Calculated properties

O4SeTe (C2221, orthorhombic) | MACE-MPA-0 (machine-learned potential) | formation energy per atom: -1.00 eV per atom
intermetallic Nb2In5 (P4/mbm, tetragonal), (100) surface plane, 5.0 Å thick film | HSE06 (remark: doubtful: it includes the strain energy of another functional's geometry) | γ_surf: 1.21 J/m2
scandium niobium germanide Sc9NbGe6 (P-31m, trigonal), two widely spaced dopants | HSE06 (remark: doubtful: the average over energy may be far from the value at the Fermi level itself, and can even change the other way) | density of states within about 0.4 eV of the Fermi energy: 0.443 states/eV per atom
tin platinum selenide Sn2PtSe6 (P-31m, trigonal) | r2SCAN+rVV10 | unit-cell parameter a: 6.539 Å | unit-cell edge length c: 6.122 Å | density ρ: 6.639 g/cm3 | ⟨d_NN⟩: 2.559 Å | average interlayer spacing: 6.122 Å
intermetallic SrRuGa, thin film exposing the (101) face, thickness ≈ 8 Å, indices referred to the ordered cell | r2SCAN (remark: doubtful) | density of states within about 0.2 eV of the Fermi energy: 0.436 states/eV per atom
CoPdNi2 (I-4m2), (100) surface, 7.1 Å film | r2SCAN | net magnetization: 0.99 Bohr magnetons per atom
MgAu6Ag (P-6m2), neutral Au vacancy (site 1 of 2), 24-atom cell, from the pure elements | r2SCAN (remark: doubtful) | energy of formation: 0.57 eV
SbSc3Se2 (C2/c, monoclinic), S-for-Se substitution (site 1 of 2), 1 in every 12 substituted | r2SCAN-L | density of states within about 0.4 eV of the Fermi energy: 0.551 states/eV per atom
rhodium germanide Rh3Ge2 (P-3m1, trigonal), Sn-for-Ge substitution, 1 in every 12 substituted | WC (remark: doubtful) | density of states within about 0.4 eV of the Fermi energy: 0.328 states/eV per atom
Mo2S5TeW (P3m1, trigonal), neutral antisite W on the Mo sublattice (next to 3 S and 3 Te), 36-atom host supercell | GFN1-xTB (tight binding) (remark: doubtful: it relaxed to a cell whose proportions differ from the given one's by over 8%) | calculated largest E_g near the Fermi energy: 0.381 eV | calculated electronic gap between occupied and empty levels: 0.381 eV
intermetallic CaNi4Sn2 (I4/mcm, tetragonal) | r2SCAN+rVV10+SOC | density of states within about 0.4 eV of the Fermi energy: 0.655 states/eV per atom
niobium titanium selenide Nb2TiSe6, As-for-Se substitution (next to 1 Nb and 2 Ti) in a sheet, 1 in every 18 substituted | LDA | density of states within about 0.4 eV of the Fermi energy: 0.495 states/eV per atom
intermetallic MnNiCu2 (I4/mmm, tetragonal), vanadium-for-Mn substitution, 1 in every 9 substituted | r2SCAN+rVV10 | density of states within about 0.4 eV of the Fermi energy: 0.454 states/eV per atom | spin polarisation near the Fermi level: 0.64 % | net spin magnetisation per cell: 35.39 μB | maximum local spin moment: 3.813 μB
magnesium titanium sulfide MgTi4S8 (R-3m, rhombohedral), Se-for-S substitution (4-fold site), dopant: Se, 12.5% | r2SCAN+D3(BJ) | density of states within about 0.4 eV of the Fermi energy: 0.479 states/eV per atom
SrLaCu2As2 (P-3m1), (11-20) surface, 4.2 Å film | SG4 | density of states within about 0.2 eV of the Fermi energy: 0.928 states/eV per atom
BO3Rh (R-3c, rhombohedral), Ru-for-Rh substitution, 1 in every 8 substituted | r2SCAN | net spin magnetisation per cell: 0.999 μB | maximum local spin moment: 0.819 μB